IrGe(100) surface in Pnma, film 5.6 angstroms in thickness
functional: SOGGA
remark: doubtful
density of states within about 0.2 eV of the Fermi level: 0.721 states/eV per atom

AlGeTe3 in Cmc2_1, two-dimensional crystal, N = 2 layers
functional: HSE06
density of states within about 0.2 eV of the Fermi level: 0.345 states/eV per atom

InGa2BAs4 in R3m, Zn_In, on 1 of 4 sublattice sites
functional: HSE12s
density of states within about 0.4 eV of the Fermi level: 0.086 states/eV per atom

Zr2Cu2GeSiSb2 in P-4m2, Cu_Si⁰, 32 atoms per supercell
functional: PBEsol
density of states within about 0.4 eV of the Fermi level: 0.271 states/eV per atom

SrLaAsS(11-20) surface in R3m, film 4.3 angstroms in thickness
functional: SCAN+rVV10
calculated smallest direct gap: 1.931 eV

Fe3Ir in Pmmn
functional: PBEsol
remark: doubtful
volume: 11 Å³/atom

Ti2WAgAl8 in P4mm, Ge_Al (next to 8 Al and 4 W), on 1 of 16 sublattice sites
functional: r2SCAN
remark: doubtful: a missing or small moment may come from starting with too little spin, or none
largest spin moment on one atom: 0.000 μB

Mg4In2N in I4_1/amd, V_Mg⁰ (11-fold site), 28-site supercell, all Δμ = 0 relative to the elemental phases
functional: HSE06
remark: doubtful: it includes the strain energy of another functional's geometry
defect formation energy: 1.4 eV

Zn2V3MnO8 in C2/m
functional: PBEsol
density of states within about 0.4 eV of the Fermi level: 0.605 states/eV per atom
spin polarisation near the Fermi level: -2.08 %
largest spin moment on one atom: 3.290 μB

CuIn2 in I41/acd, neutral In vacancy (11-fold site), 24-atom cell, Cu-rich
functional: SOGGA
remark: doubtful: it includes the strain energy of another functional's geometry
defect formation energy: 1.3 eV

Sr2MgRh4Ge3 in C222, Ga_Ge (4-fold site), on 1 of 9 sublattice sites
functional: HSE06
density of states within about 0.4 eV of the Fermi level: 0.311 states/eV per atom

orthorhombic copper metagermanate, Al_Cu, on 1 of 8 sublattice sites
functional: r2SCAN+D3(BJ)-ATM
remark: not the ground state
net spin moment of the cell: 6 μB
largest spin moment on one atom: 0.680 μB

ordered Ba0.375Sr0.625S in Amm2
functional: r2SCAN
hole mass (harmonic mean over directions): 0.521 m_e
energy of mixing from BaS and SrS in the P63/mmc structure: 22.86 meV/atom

CoAl3 in P63/mmc
functional: PET-OMat-S (machine-learned potential)
energy of formation: -0.4 eV/atom
measured: CoAl3 (phase not stated): formation enthalpy = -36.4 kcal/mol, or -0.395 eV/atom (298 K)

ordered AlP0.5Sb0.5(11-20) surface in R3m, film 8.2 angstroms in thickness
functional: PBEsol
ionization energy: 5.1 eV

Mg4VN4 in P-43m, C_N, with 25% carbon
functional: r2SCAN+rVV10
net spin moment of the cell: 0.000 μB
largest spin moment on one atom: 0.000 μB